Simulation summary

Calculations on a sheet of Ga6TeSe5 with r2SCAN yield an energy of mixing from GaTe and GaSe as such sheets of 6.833 meV/atom.

Calculations on GaIn2NAs2(100) in Imm2 (5.8 Å film) with PBEsol yield an ionization energy of 4.9 eV.

Calculations on the neutral N vacancy (V(N)) (next to 3 Ge) in Si3Ge3N8 in R3 (28-atom cell) with HSE06 yield a theoretical gap between filled and empty levels of 0.000 eV, a net spin moment of the cell of 0.998 μB and a largest spin moment on one atom of 0.131 μB.

With r2SCAN, we obtain for AlInAsSb(11-20) in P3m1 (6.5 Å film) an electron affinity of 4.3 eV.

With LDA, we obtain for the (101) surface of ZnIn2 in I4/mcm (4.3 Å film) a work function of 4.3 eV.

Calculations on Au2Pt3Ag in C2 with r2SCAN yield a shortest distance between two atoms of 2.748 Å.

Calculations on the (11-20) surface of Sn4GeSeTe4 in R3m (4.3 Å film) with WC (remark: doubtful: it includes the strain energy of another functional's geometry) yield a surface energy of 0.3 J/m².

Calculations on Sb substituting for Sn in 2H-SnS2 in P-3m1 (under -1.2% of biaxial strain in the (0001) plane, 1 in 9) with r2SCAN+D3(BJ) (remark: doubtful) yield a net spin moment of the cell of 0.482 μB and a largest spin moment on one atom of 0.078 μB.

With PBE, we obtain for AlIn5P6 in Pm a lattice constant a of 7.199 Å, a lattice constant b of 4.158 Å and a lattice constant c of 10.18 Å.

With PBE+D3(BJ), we obtain for a nanosheet of SnHfS2Se2 in Pm (1 layer) a cleavage energy of 0.3 J/m².

With optB88-vdW, we obtain for a nanosheet of Pb4AgO4Cl in P4/n (2 layers) an electron affinity of 3.0 eV.

Calculations on an Al-on-Sn substitution (Al(Sn)) in SnSi5C6 in P3m1 (1 in 4) with GFN1-xTB (tight binding) yield a theoretical widest gap near the Fermi level of 1.902 eV and a theoretical gap between filled and empty levels of 0.000 eV.

Calculations on neutral antisite Y on the Sc sublattice (Y(Sc)) (site 1 of 2) in Sc4YN5 in Immm (30-atom cell) with LDA yield a theoretical gap between filled and empty levels of 0.000 eV.

Calculations on an As-on-Se substitution (As(Se)) in GaLiSSe in Pmn21 (25% As) with PBEsol yield a lattice constant a of 3.723 Å, a lattice constant b of 8.420 Å, a lattice constant c of 5.533 Å, a mean distance from the doped site to its 4 nearest neighbours of 2.507 Å and a change in volume per atom of -0.120 %.

With r2SCAN, we obtain for Pd2LaAs2 in Fmmm a lattice constant a of 6.117 Å, a lattice constant b of 6.124 Å, a lattice constant c of 10.45 Å, a density of 8.511 g/cm³, a mean distance to the nearest neighbour of 2.688 Å and a mean distance from As to its 5 nearest neighbours of 2.545 Å.

Calculations on Li2CsCl3 in Cmcm with MACE-MPA-0+D3(BJ) (machine-learned potential) yield a volume of 26 Å³ per atom.

Calculations on a (101)-oriented film of MgLiN (about 12 Å thick, with Cu for the outermost Li) with PBE yield an electron affinity of 2.2 eV.

Calculations on HfSiC2 in R3m with PBE yield a theoretical smallest direct gap of 1.265 eV.

With r2SCAN, we obtain for SnHfGe2Si2N8 in P1 a lattice constant a of 5.827 Å, a lattice constant b of 5.856 Å and a lattice constant c of 6.052 Å.

With r2SCAN, we obtain for CoCu2S4 in Imma a formation energy of -0.3 eV per atom.

Calculations on Ni2Fe3(001) in Immm (13.1 Å film) with PBEsol yield a density of states within about 0.2 eV of the Fermi level of 0.927 states/eV per atom, a spin polarisation near the Fermi level of -54.04 % and a largest spin moment on one atom of 2.607 μB.

Calculations on h-Al2Ti(010) (6.0 Å film) with WC yield a density of states within about 0.2 eV of the Fermi level of 0.430 states/eV per atom.

Calculations on a (010)-oriented film of CaSb2 (about 9 Å thick, with Eu for the outermost Ca) with HSE03 (remark: doubtful: this k-mesh is coarse for a metal) yield a work function of 3.8 eV.

Calculations on a (010)-oriented film of VHfO4 (about 13 Å thick ({110} on the underlying tetragonal axes)) with PBEsol yield a lattice constant a of 3.083 Å, a lattice constant b of 6.539 Å, a mean distance to the nearest neighbour of 1.922 Å and a height between the outermost atoms of 12.40 Å.

Calculations on ZrAlN2 in P-3m1 with PET-MAD-S 1.6 (machine-learned potential) yield a formation energy of -1.3 eV per atom.

With LDA+U, we obtain for Ga substituting for Ni in ilmenite NiTiO3 in R-3 (1 in 8) a net spin moment of the cell of 13 μB and a largest spin moment on one atom of 1.670 μB.

Calculations on a Si-on-As substitution (Si(As)) (site 1 of 2) in Ga5PAs4 in Cm (1 in 12) with PBEsol (remark: doubtful) yield a substitution energy of 1.2 eV.

Calculations on neutral interstitial S (S(i)) in soluble anhydrite (CaSO4) in P6222 (36-atom cell) with HSE06 yield a theoretical widest gap near the Fermi level of 2.605 eV and a theoretical gap between filled and empty levels of 1.897 eV.

With LDA, we obtain for the (110) surface of B2 MgAg in Pm-3m (13.9 Å film) a theoretical band gap of 0.0 eV. In experiments on bulk MgAg (Pm-3m), the band gap is 0 eV (metallic, no gap).

With PBE, we obtain for Ga3Al5P7Sb in Cm a volume of 22 Å³ per atom.

With PBE, we obtain for a nanosheet of MoSeTe in P21/m (2 layers) a work function of 4.7 eV.

Calculations on neutral antisite As on the Ga sublattice (As(Ga)) (site 5 of 5) in Ga5InAs5Sb in P3m1 (36-atom cell, from the pure elements) with PBE (remark: doubtful: it includes the strain energy of another functional's geometry) yield a formation energy of 1.9 eV.